{"formula": "CeYAs₂", "sg": "R3̄m", "xc": "r2SCAN+rVV10", "mean atomic volume [Å3/atom]": 26}
{"formula": "NiMn₅S₈", "sg": "F4̄3m", "xc": "r²SCAN", "mean atomic volume [Å3/atom]": 18}
{"formula": "KAu₂PuBr₈", "sg": "P1̄", "xc": "r2SCAN+rVV10", "mean atomic volume [Å3/atom]": 32}
{"formula": "Rb2RuBr6", "sg": "Fm-3m", "xc": "r2SCAN+rVV10", "mean atomic volume [Å3/atom]": 31}